| Crystal | Symmetry | Case | Theory | Remark | Result |
|---|---|---|---|---|---|
| CaPd2In7 | I4/mmm | - | r²SCAN | - | ΔE<sub>f</sub> -0.47 eV/atom |
| Sc<sub>3</sub>CuO(110) slab | Cmcm | 9.4 Å thick layer | r²SCAN | - | N(E) within ~0.2 eV of E<sub>F</sub> 0.847 states/eV per atom |
| Pd<sub>5</sub>SnSi | P4/mmm | - | HSE06 | - | N(E) within ~0.4 eV of E<sub>F</sub> 0.159 states/eV per atom |
| Al<sub>2</sub>BPAs<sub>2</sub>(11-20) slab | P3m1 | 7.5 Å thick layer | HSE06 | - | ionization potential 5.64 eV |
| Sb2Se | P-3m1 | neutral Se interstitial, 36-atom cell, Se-rich | vdW-DF2 | doubtful: it includes the strain energy of another functional's geometry | ΔE<sub>f</sub> 4.05 eV |
| Mn<sub>3</sub>Ni(100) slab | I4/mmm | 8.7 Å thick layer | PBEsol | doubtful | E<sub>surf</sub> 3.10 J/m² |
| ScAg2InO4 | P-3m1 | - | MACE-MPA-0 (machine-learned potential) | - | volume 14.9 Å^3/atom |
| LaBiO<sub>4</sub>(001) slab | C2/c | 10.3 Å thick layer | LDA | - | electron affinity χ 5.22 eV |
| W<sub>2</sub>Al(11-20) slab | P-3m1 | 11.1 Å thick layer | HSE06 | - | N(E) within ~0.2 eV of E<sub>F</sub> 0.394 states/eV per atom |
| BaAsF | Cmcm | - | r²SCAN | - | ΔE<sub>f</sub> -2.60 eV/atom |
| BeCN<sub>2</sub>(100) slab | I-4m2 | 5.9 Å thick layer | r2SCAN+rVV10 | - | theoretical bandgap energy 4.54 eV |
| Hf<sub>2</sub>SnS<sub>6</sub> | P-31m | - | LDA | - | theoretical bandgap energy 0.49 eV |